Computed values

With DFT-LDA, we obtain for an ultrathin sheet of CaTlSCl (remark: doubtful: it includes the strain energy of another functional's geometry) a formation energy per atom of -1.62 eV atom⁻¹.

Calculations on EuHCl (europium hydride chloride) (space group P4/nmm) with SevenNet-0 (machine-learned potential) yield a formation energy per atom of -1.59 eV atom⁻¹.

With r2SCAN-L, we obtain for Rh2PtTi2Al2 (space group P21/m) (2 + 2 superlattice) (remark: doubtful: it includes the strain energy of another functional's geometry) a formation energy per atom of -0.80 eV atom⁻¹.

Calculations on MgAsP (space group C222) (2/2 SL) with SG4 yield a formation energy per atom of -0.29 eV atom⁻¹.

With DFT (PBEsol), we obtain for AuInGeS4 (space group I-4) a formation energy per atom of -0.34 eV atom⁻¹.

Calculations on Al2Ga2Se3STe2 (space group Cm) (1/1 SL) with MS2 (remark: doubtful: it includes the strain energy of another functional's geometry) yield a formation energy per atom of -0.70 eV atom⁻¹.

Calculations on Hf2Pd2Ni2ZnGa (space group P-4m2) (1 + 1 superlattice) with OFR2 yield a formation energy per atom of -0.57 eV atom⁻¹.

With SevenNet-0 (machine-learned potential), we obtain for Nb3Tl (space group Pm-3n) a formation energy per atom of 0.19 eV atom⁻¹.

With DFT-LDA, we obtain for Mn2Co4SiGe (space group P4/nmm) (2/2 SL) a formation energy per atom of -0.33 eV atom⁻¹.

With DFT (PBEsol), we obtain for Fe2CoNi4W (space group P4/mmm) (2 + 2 superlattice) a formation energy per atom of -0.05 eV atom⁻¹.

Calculations on PtPdNiGa (space group Pmmm) with HSE06 hybrid DFT yield a formation energy per atom of -0.64 eV atom⁻¹.

Calculations on Co2LiGe (space group Fm-3m) with PET-OMat-S (machine-learned potential) yield a formation energy per atom of -0.22 eV atom⁻¹.

With r2SCAN meta-GGA, we obtain for Hf2RuRh (space group P4/mmm) (4/4 SL) a formation energy per atom of -0.91 eV atom⁻¹.

With r2SCAN meta-GGA, we obtain for SrCaNi2Sn2Ge4 (space group Amm2) (1 + 1 superlattice) a formation energy per atom of -0.40 eV atom⁻¹.

Calculations on Ag2CuNiIn4 (space group P-6m2) (1/1 SL) with DFT (PBEsol) yield a formation energy per atom of 0.07 eV atom⁻¹.

Calculations on Y2Pt4PbGe (space group P-3m1) (1/1 SL) with DFT (PBEsol) yield a formation energy per atom of -0.86 eV atom⁻¹.

Calculations on Zr4Co3Ga (space group P4/mmm) with DFT-LDA (remark: doubtful: it includes the strain energy of another functional's geometry) yield a formation energy per atom of -0.36 eV atom⁻¹.

With PET-MAD-S 1.6 (machine-learned potential), we obtain for In8TeSeS2 (space group Pmm2) (2/2 SL) a formation energy per atom of -0.35 eV atom⁻¹.

Calculations on ScCu2Ag2Sn (space group P-4m2) (2/2 SL) with r2SCAN meta-GGA yield a formation energy per atom of -0.10 eV atom⁻¹.

With PET-MAD-S 1.6 (machine-learned potential), we obtain for LaZnSi (space group I41md) a formation energy per atom of -0.72 eV atom⁻¹.

With DFT (PBEsol), we obtain for Sc4CoZnAl2 (space group R-3m) a formation energy per atom of -0.39 eV atom⁻¹.

Calculations on Ta6WIr5 (space group Cmmm) with HSE06 hybrid DFT yield a formation energy per atom of -0.51 eV atom⁻¹.

Calculations on ZrMnZn3Hg (space group R3m) with r2SCAN meta-GGA (remark: doubtful) yield a formation energy per atom of -0.07 eV atom⁻¹.

With HSE06 hybrid DFT, we obtain for Zn2C3 (space group C2/m) (remark: doubtful) a formation energy per atom of 0.61 eV atom⁻¹.

Calculations on MnCu5 (space group Amm2) with HSE06 hybrid DFT (remark: not the ground state; doubtful: it includes the strain energy of another functional's geometry) yield a formation energy per atom of 0.05 eV atom⁻¹.

With optB88-vdW, we obtain for Ca2PtRhSi2 (space group P-4m2) (1/1 SL) (remark: doubtful: it includes the strain energy of another functional's geometry) a formation energy per atom of -0.83 eV atom⁻¹.

Calculations on BaPtGaSnGe (space group Amm2) (2/2 SL) with MACE-MPA-0 (machine-learned potential) yield a formation energy per atom of -0.67 eV atom⁻¹.

With MACE-MPA-0 (machine-learned potential), we obtain for HfTiAg2 (space group P21/m) (4/4 SL) a formation energy per atom of -0.08 eV atom⁻¹.

With r2SCAN meta-GGA, we obtain for LuLa3O (space group Pm-3m) a formation energy per atom of -1.24 eV atom⁻¹.

Calculations on LiCuGeSe3 (space group P1) (2/2 SL) with DFT (PBEsol) yield a formation energy per atom of -0.49 eV atom⁻¹.

With DFT (PBEsol), we obtain for Hf2TiN (space group Cmmm) a formation energy per atom of -0.93 eV atom⁻¹.

Calculations on TiTaRuCo3 (space group R3m) with MACE-MPA-0 (machine-learned potential) yield a formation energy per atom of -0.25 eV atom⁻¹.